Calculated properties

the study of adsorption in BEEF-vdW (on RPBE's structures) run on Cr4Al [I4/m], (121) surface finished: BEEF-vdW ensemble uncertainty in the H adsorption energy = 0.14 eV, BEEF-vdW ensemble uncertainty in the N adsorption energy = 0.39 eV, BEEF-vdW error estimate for the adsorption energy of hydrogen relative to that of nitrogen = 0.27 eV
the study of adsorption in BEEF-vdW (on RPBE's structures) run on AlCoFe₂ [Immm], (112) facet finished: BEEF-vdW ensemble uncertainty in the H adsorption energy = 0.07 eV, standard deviation σ_BEEF of the binding energy of adsorbed CO = 0.13 eV, BEEF-vdW ensemble uncertainty in the adsorption energy difference between H and CO = 0.10 eV